Simulation summary

Compound	Space group	System	Method	Remark	⁵¹V isotropic HFCC [MHz]	Axial anisotropy (A∥ − A_iso)/2 of the ⁵¹V hyperfine tensor [MHz]
4H-SiC	P63mc	F on C's site next to vanadium (V, which isn't a vacancy) on Si's site, 4H polytype, charge +2, spin 1, on the hexagonal site of C and the quasi-cubic site of Si, about C1 symmetry, nucleus: V with 3 C at 1.99 to 2.03 Å and 1 F at 2.06 Å, part of the defect and with the most spin	r2SCAN on HSE06 geometries	transition-metal guests' couplings missed their lab check; the orbital term is left out, and may be large	-28.7	12.6